{"compound": "Fe₅Co₂Pd₂Ni", "space_group": "No. 38", "system": "ε_[100] = +1%, uniaxial", "method": "DFT (PBEsol)", "longest distance from Co to its first shell of neighbours [Å]": 2.848, "mean transverse strain [%]": -0.356}